Calculations on the gas-phase dissociative ionization e⁻ + GaMe2(tBu) → GaMe(tBu) + CH3⁺ + 2 e⁻ with r²SCAN-D4//ωB97X-D3(BJ) (remark: not checked against measurements) yield a thermochemical threshold energy at 0 K of 13.07 eV.

Calculations on gaseous SeEt2 with PBE0-D3(BJ) yield a Se-C distance (centre to ligand) of 1.952 Å, an intrinsic atomic orbital charge on the central Se of 0.11 e and a Bader charge on the central Se of 0.14 e.

With r²SCAN+rVV10, we obtain for the band of the umbrella of CH3 bonded to N (2 modes per cell) at the reacting site after the step SiMe3(NMe2) → SiMe3* + NMe2* on bare α-Al₂O₃(0001) slab (1.4 nm² cell) (remark: not checked against measurements; the product may have lower forms) an infrared intensity (per cell, field normal to the surface) of 0.4 km/mol.

With CCSD(T)//ωB97X-D3(BJ), we obtain for the gas-phase dissociative ionization e⁻ + Ti(NH2)2 → Ti(NH2)⁺ + NH2 + 2 e⁻ (remark: not checked against measurements) a thermochemical threshold energy at 0 K of 10.49 eV.

With PBEsol on r²SCAN geometries, we obtain for Si diffusing by the vacancy mechanism in TaN (P-6m2) (on Ta's site, paired with a vacancy of Ta) (remark: not checked against measurements; a structure wasn't relaxed in its final electronic state; activation energies built on it missed their lab check) a migration barrier (within the (001) plane) of 3.68 eV, a upper bound on the migration barrier (in all three dimensions) of 4.78 eV and a top of the highest hop in which the guest moves (above the lowest guest-vacancy pair) of 3.69 eV.

With r2SCAN, we obtain for decohesion between adjacent (110) planes in PbTe (Fm-3m) (cut between atomic planes 2.31 Å apart, with Pb and Te outermost on both sides) a rigid separation energy (at a rigid opening of 0.15 Å) of 0.021 J/m², a rigid separation energy (at a rigid opening of 0.3 Å) of 0.073 J/m², a rigid separation energy (at a rigid opening of 0.45 Å) of 0.144 J/m², a rigid separation energy (at a rigid opening of 0.6 Å) of 0.224 J/m², a rigid separation energy (at a rigid opening of 0.66 Å) of 0.257 J/m² and a rigid separation energy (at a rigid opening of 0.8 Å) of 0.333 J/m².

With r2SCAN, we obtain for interstitial O at the coincidence interface of tetragonal WSi₂(110) with Ti-terminated TiN(111) (most stable interstitial site, one solute atom per 0.71 nm², matched at 4:9 surface cells, rotated by 0.2°, TiN strained by 1.2% and 0.4%) (remark: not checked against measurements; an idealized interface, with no sites tried inside the TiN) a segregation energy from an interstitial site in bulk WSi2 (negative if bound) of -4.12 eV.

With TASK, we obtain for a vacant Si site near the interface between a pseudomorphic Si₀.₇₅Ge₀.₂₅ layer and its Si(001) substrate (4.8 Å into the Si from interface 1, at a site bonded to 4 Si) (remark: one site in one model; the same calculation in HSE06 missed its lab check) a transition level above valence band of Si0.75Ge0.25 (0/-1) of 0.37 eV and a transition level above valence band of Si0.75Ge0.25 (-1/-2) of 0.43 eV.

Calculations on NH3 adsorbed on W(110), with half a layer of O in threefold hollows (2×1) (coverage 0.88 per nm², intact) with RPBE (remark: not checked against measurements) yield an adsorption energy (negative if bound) of -0.57 eV.

With r²SCAN+rVV10, we obtain for MoO2Cl2 adsorbed on a full inhibitor layer of bis(dimethylamino)dimethylsilane (bound by SiMe2(NMe2)2 + 2 H* → SiC4H13N* + C2H7N; 2.0 per nm²) on a-WO₃ with 4.1 OH/nm² (W native oxide model) (1.46 nm² cell) (remark: not checked against measurements; one patch of a glass that a learned potential made; other bonds change too) a molecular adsorption energy (negative if bound) of -0.88 eV.

With scalar-relativistic r²SCAN, we obtain for the Be–V pair (neutral atoms, isolated) (lowest electronic state found, spin-unrestricted) an expectation value of S² (0.3 Å apart) of 0.75, an expectation value of S² (0.35 Å apart) of 0.75, an expectation value of S² (0.4 Å apart) of 0.75, an expectation value of S² (0.45 Å apart) of 0.75, an expectation value of S² (0.5 Å apart) of 0.75 and an expectation value of S² (0.6 Å apart) of 0.75.

With RPBE + a Boltzmann size-effect model, we obtain for LiPd (P-6m2) (averaged over orientations, single crystal with fully diffuse surfaces) (remark: not checked against measurements; its bulk resistivity comes from a calculation that missed its lab check) a square-wire resistivity at 295 K (5 nm wide) of 42.1 μΩ cm, a square-wire resistivity at 295 K (10 nm wide) of 23.5 μΩ cm, a square-wire resistivity at 295 K (20 nm wide) of 14.0 μΩ cm and a square-wire resistivity at 295 K (50 nm wide) of 8.23 μΩ cm.

Calculations on the gas-phase reaction [ZnF2]2 → 2 ZnF2 with a collision-limit estimate on ωB97M(2)//PBE0-D3(BJ) (remark: not checked against measurements) yield a log10 of an upper bound on the high-pressure rate constant in s⁻¹ (200 °C) of 2.7, a log10 of an upper bound on the high-pressure rate constant in s⁻¹ (300 °C) of 5.1 and a log10 of an upper bound on the high-pressure rate constant in s⁻¹ (400 °C) of 6.8.

Calculations on the aqueous conversion of [Cu(CH2N5)(H2O)5]⁺ (octahedral, doublet, ligand bound by 1 ring N) to [Cu(CH2N5)(H2O)4]⁺ (square pyramidal, doublet, ligand bound by 1 ring N) (balanced by liquid water; ligand, in any protonation state: 5-aminotetrazolate) with LC-ωPBE-D3(BJ)/SMD//B3LYP-D4 with no outer waters (remark: not checked against measurements) yield a standard Gibbs energy change at 25 °C of -4.4 kJ/mol.

With optB88-vdW//rev-vdW-DF2, we obtain for cyclo[C(CH3)CH2CH2CH2CH2] adsorbed on Si-terminated ZrSi2(021) (axes c < a < b) (remark: the same calculation in rev-vdW-DF2 missed its lab check) a formation energy (against CH4(g) and H2(g)) of 3.58 eV.

With optB88-vdW//rev-vdW-DF2, we obtain for CH₃NC(CH₃)N* → CH₃CNCH₃* + N* on Ru/Si-terminated RuSi(110) with the CsCl structure (remark: the same calculation in rev-vdW-DF2 missed its lab check) an activation barrier from the adsorbed reactant of 0.45 eV.